At the B3LYP-D4/C-PCM level, the intermediate in the aqueous oxidation of the Ge-H bond of Ge(SiH3)(OH)2-H (a cluster model of SiGe) by H2O2 (3 further explicit waters, etchant at 1 mol/L, multistep oxidation; at this point: adduct) shows a distance between the central Ge and the leaving H of 1.542 Å.